rev-vdW-DF2 run on Co(CO)₃(NO) on Co/Si-terminated CoSi(100) with 4.3 preadsorbed I atoms/nm², A = 1.17 nm² (remark: the surface itself rearranges; an adsorbed state may be short-lived) finished: closest Co(ads)–Si(surf) contact = 2.38 angstrom, d_min(Co_ads-Co_surf) = 2.54 angstrom, closest C(ads)–Co(surf) contact = 1.80 angstrom, closest N(ads)–Si(surf) contact = 1.82 angstrom, closest N(ads)–Co(surf) contact = 1.85 angstrom, closest O(ads)–Si(surf) contact = 1.74 angstrom